DFT results

When w-Al0.667Mg0.167Zr0.167N with a 180° domain wall on (10-10) (zigzag IDB* wall, 1 random configuration, cell size 216 sites) is calculated with r²SCAN+rVV10 (remark: not checked against measurements), the DW energy is 171 mJ/m² and the mean ΔE_DW,mig (flat wall, single step) is 307 mJ/m².

We ran PBEsol on r²SCAN geometries on the (110) APB in cubic RuGa (Pm-3m, cubic) (shift vector 1/2[1-11], laterally offset from the ideal fault structure) (remark: the same calculation in r2SCAN missed its lab check) and found that its planar fault energy is 329 mJ/m².

When an O atom (bonded to 3 Ga at 1.90 to 1.95 Å) in non-crystalline Ga2O3 (defect-free, melt-quenched sample 3) is calculated with r2SCAN (remark: such values missed their lab check; a learned potential made the glass), the ¹⁷O quadrupole coupling constant (C_Q) is 5.69 MHz and the asymmetry parameter η of the electric field gradient tensor is 0.68.

We ran r²SCAN+rVV10 on the TMGa precursor adsorbed on a bare (110)-oriented In0.5Ga0.5As substrate (adsorbed as the whole molecule, 0.69 per square nanometre) (remark: the alloy is an ordered stand-in; at best metastable, as a reacted form is lower in r2SCAN+rVV10) and found that its adsorbate net charge from Bader analysis is -0.08 e and its ΔE_vac on adsorption is -0.01 eV.

When an isolated pair of neutral H and Br atoms (lowest electronic state found, classical scattering by the repulsive part of the potential, H striking Br at rest, by laboratory energy) is calculated with scalar-relativistic r²SCAN (remark: not checked against measurements), the S_n(E = 101 eV) is 2.29 eV Å², the S_n(E = 304 eV) is 3.02 eV Å², the S_n(E = 1013 eV) is 3.51 eV Å² and the S_n(E = 3038 eV) is 3.36 eV Å².

When the etch step (*Si)SiF3 + HF(g) → *SiH + SiF4(g) (HF breaking the last Si-Si back bond; once the site has reacted with 2 F2) on Si(111):F with one F per top Si (1.15 nm^2 surface supercell) is calculated with transition-state theory on ωB97M-V//r²SCAN+rVV10 (remark: r2SCAN+rVV10 missed its lab check on barriers; a lower path may exist; an adsorbed atom starts beneath the surface), the log10 of the rate of passing over the activation barrier in s⁻¹ per available site, gas reactant at 1 Torr, 25 °C is -22.0, the log10 of the rate of passing over the activation barrier in s⁻¹ per available site, gas reactant at 1 Torr, 250 °C is -11.4, the log10 of the rate of passing over the activation barrier in s⁻¹ per available site, gas reactant at 1 Torr, 600 °C is -5.7, the log10 of the kinetic constant in s⁻¹ for the adsorbed molecule passing over the barrier at 25 °C is -15.9 and the log10 of the kinetic constant in s⁻¹ for the adsorbed molecule passing over the barrier at 250 °C is -3.7.

We ran HSE06 ΔSCF on an Al atom (bonded to 4 O at 1.74 to 1.82 Å; 6.5 Å into the amorphous Al2O3 from the interface) in a stack of Al2O3/GaAs(001) stack (Ga-terminated substrate) (remark: atoms' shifts narrowly missed their lab check; one small model of the interface; the frozen core made Al's shifts 12% off in test molecules) and found that its Al 2p core-level shift with respect to the mean binding energy in the a-Al2O3 interior is -0.04 eV.

We ran PBE0-D3(BJ)//ωB97X-D3(BJ) on the gas-phase dissociative ionization e⁻ + ZrCp2Cl → ZrCpCl + Cp⁺ + 2 e⁻ (remark: not checked against measurements) and found that its thermochemical threshold at 0 K is 12.65 eV.

When the surface reaction SiH2N(C(CH3)(NCH3))(CH3)(ads) → Me-amd(ads) + SiH2(ads) on Ru(10-15) (Me-amd: N,N'-dimethylacetamidinate) is calculated with harmonic transition-state theory on RPBE//rev-vdW-DF2 (remark: further bonds break past the saddle), the decadic logarithm of the forward rate coefficient in s⁻¹ at 200 °C is 13.0, the decadic logarithm of the forward rate coefficient in s⁻¹ at 300 °C is 13.1, the decadic logarithm of the forward rate coefficient in s⁻¹ at 400 °C is 13.1 and the base-10 logarithm of the per-site reverse rate constant in s⁻¹ at 300 °C and unit coverages is 6.4.

When the gas-phase dissociative electron attachment e⁻ + Ti(C5Me5)(OMe) → Ti(C5Me5) + OCH3⁻ is calculated with B2GP-PLYP-D3(BJ)//ωB97X-D3(BJ) (remark: not checked against measurements; a ground state's spin is unsure), the thermochemical threshold at 0 K is 3.60 eV.

When CHNC(CH3)NC* + O* → CNC(CH3)NC* + OH* on Rh(111) is calculated with harmonic transition-state theory on r²SCAN+rVV10//rev-vdW-DF2 (remark: the same calculation in rev-vdW-DF2 missed its lab check on barriers; the slab's lower magnetic state isn't used), the log10 of the forward reaction rate per site in s⁻¹ at unit coverages and 200 °C is -1.2, the log10 of the forward reaction rate per site in s⁻¹ at unit coverages and 300 °C is 1.4, the log10 of the forward reaction rate per site in s⁻¹ at unit coverages and 400 °C is 3.2 and the base-10 logarithm of the per-site reverse rate constant in s⁻¹ at 300 °C and unit coverages is -0.8.

When Cu interstitial in a-As2Se3 (charge state 0, averaged over the lowest-energy site in each cell) is calculated with PBEsol on r²SCAN geometries (remark: not checked against measurements; a learned potential made the glass; the guest binds to a flaw of the glass in some cells), the heat of solution relative to bulk Cu is 0.09 eV and the solution energy relative to an isolated Cu atom is -3.98 eV.

We ran LDA on wurtzite GaN with Zn on 8.33% of the cation sites and Si on 8.33% of the cation sites ((0001) film at +2% biaxial strain, one quasi-random Ga40Zn4Si4N48 cell) (remark: the same calculation in r2SCAN+rVV10 missed its lab check) and found that its basal-plane high-frequency permittivity ε_∞,11, 3 ∥ c is 5.82 and its ε∞ (E ∥ c) is 5.89.

We ran r²SCAN+rVV10 on rescaled rev-vdW-DF2 geometries on interstitial hydrogen just below the aluminum-terminated (110) surface of Al3Ti (1.4 H/nm², most stable site at a depth of 2.15–4.3 Å) (remark: the same calculation in rev-vdW-DF2 missed its lab check on pure metals) and found that its absorption energy of H relative to ½ H2(g) (negative = exothermic) is 0.08 eV and its energy difference ΔE with respect to H at the surface adsorption site is 0.25 eV.

When the reaction O-SiMe3* + NH2 → O-SiMe2(CH2)* + NH3 (hydrogen abstraction by a radical; following O-H* + SiMe3(NMe2) → O-SiMe3* + HNMe2; the grafted Si is bonded to one O of the surface) on silanol-terminated SiO2(101) in the α-cristobalite structure, α_OH = 4.9 OH/nm² (single silanols only) (periodic surface cell, 1.63 nm²) is calculated with r²SCAN+rVV10, the Bader partial charge of the reacting carbon atom at the transition state is -0.88 e, the Bader partial charge of the reacting hydrogen atom at the transition state is 0.25 e and the Bader partial charge of the reacting nitrogen atom at the transition state is -0.85 e.

We ran transition-state theory on ωB97M-V//r²SCAN+rVV10 on the reaction O-H* + TiCl4 → O-TiCl3* + HCl (first ligand exchange) on hydroxylated ZrO2 (monoclinic) (-111), 4.5 bridging OH/nm^2 (periodic surface cell, 1.33 nm²) (remark: r2SCAN+rVV10 missed its lab check on barriers) and found that its log10[k(100 °C)/s⁻¹], starting from the adsorbed state is -0.4, its log10[k(200 °C)/s⁻¹], starting from the adsorbed state is 2.3, its log10[k(300 °C)/s⁻¹], starting from the adsorbed state is 4.1 and its log10[k(400 °C)/s⁻¹], starting from the adsorbed state is 5.3.

When orthorhombic Zr2Al3 (Fdd2, orthorhombic) is calculated with rev-vdW-DF2, the maximum phonon frequency without non-analytical term correction (NAC) is 376 1/cm, the zero-point vibrational energy (ZPVE) is 0.041 eV per atom and the S_vib at 298 K per mole of formula units is 134.9 J/(mol K).

When the reaction O-H* + HfCl4 → O-HfCl3* + HCl at a full inhibitor layer of (dimethylamino)trimethylsilane (bound by SiMe3(NMe2) + H* → SiC3H9* + C2H7N; 2.7 per nm²), less one molecule per cell, on a-Al2O3 (7.2 OH/nm²) (1.11 nm² supercell, gas pressure 10 Pa) is calculated with transition-state theory on ωB97M-V//r²SCAN+rVV10 (remark: not checked against measurements; one patch of a glass that a learned potential made; the slab has a lower form; with estimated vibrations), the Arrhenius parameter E_a for the rate constant from the adsorbed state at 250 °C is 0.91 eV, the log k (base 10, k in s⁻¹) for the surface reaction from the adsorbed state at 250 °C is 4.3, the log10 of the backward rate constant (s⁻¹) at 250 °C is 11.0 and the log10 of the reaction probability per impingement at T = 250 °C is 0.0.

We ran B3LYP-D4/C-PCM on intermediate IM1 of aqueous-phase Si–N cleavage by HF in the Si3N4 model cluster Si(NH2)3-NHSi(NH2)3 (3 further explicit waters, etchant at 1 mol/L, associative path; at this point: adduct) and found that its Si–N distance to the leaving group is 1.751 Å, its d(Si–F) of the new bond is 1.725 Å and its ∠(new ligand–central atom–leaving group) is 92 degrees.

We ran scalar-relativistic r²SCAN on a pair of neutral Br and Re atoms in vacuum (most stable electronic state found, E = 0 for the dissociated atoms) (remark: not checked against measurements; lacks spin-orbit coupling, which matters here) and found that its interaction energy ΔE_int at 1.8 Å is 2.530 eV, its interaction energy ΔE_int at 2 Å is -1.421 eV and its interaction energy ΔE_int at 2.2 Å is -2.701 eV.

When interstitial C near the interface of SiO2 on 4H-SiC(11-20) (0.9 Å into the amorphous SiO2 from interface 1, bonded to 1 C + 1 O at charge +2, bonded to 1 O at charge -2) is calculated with HISS (remark: one site in one model; includes a wider rearrangement of the stack; the defect moves or rebonds away from this site; not converged with the cell's size; its depth differs with its charge; the same calculation in HSE06 missed its lab check), the trap energy E_T − E_V for the 0/-2 transition, with E_V of 4H-SiC is 3.63 eV.

When gaseous AlCl2(OiPr) (name: dichloro(isopropoxo)aluminium) is calculated with binary-encounter-Bethe (BEB) theory on Hartree-Fock orbitals with an ωB97M-V threshold (remark: not checked against measurements), the k_ion (Maxwellian electrons, k_BT = 2 eV) is 2e-16 m³/s, the k_ion (Maxwellian electrons, k_BT = 3 eV) is 2.2e-15 m³/s, the k_ion (Maxwellian electrons, k_BT = 5 eV) is 1.8e-14 m³/s and the k_ion (Maxwellian electrons, k_BT = 10 eV) is 1.1e-13 m³/s.

When an O atom (bonded to 1 In, 1 Ga and 2 Zn; 3.74 Å from the defect) at interstitial H (charge -1; as a hydroxyl; nearest metals Ga at 2.4 Å, Zn at 2.5 Å, Ga at 2.7 Å, In at 2.9 Å and Zn at 3.0 Å) in amorphous InGaZnO4 of low density (5.53 g/cm³) is calculated with HSE06 on r²SCAN geometries (remark: such values missed their lab check; a learned potential made the glass; metals trap two of the electrons, and in HSE06 such forms are almost never as stable as charge +1; includes a lasting rearrangement of the glass), the ¹⁷O quadrupole coupling constant (C_Q) is -1.85 MHz.

We ran B3LYP-D4/C-PCM on the first intermediate in the aqueous cleavage of the Si-Si bond of SiH(OH)-SiH2 in the ring SiH(OH)(SiH2)4 (a cluster model of amorphous silicon) by HF (3 further explicit waters, etchant at 1 mol/L, associative path; at this point: adduct) and found that its silicon–silicon separation along the bond to the leaving group is 2.352 Å, its d(Si–F) of the new bond is 1.800 Å and its ∠(new ligand–central atom–leaving group) is 94 degrees.